formula  space group  functional  bulk modulus K [GPa]  experimental value
corundum-type V2O3  R-3c  PBE+U  196  bulk modulus 175 GPa (karelianite, corundum type, 300 K)
orthorhombic cesium lead tribromide  -  PBE  17  bulk modulus 15.5 GPa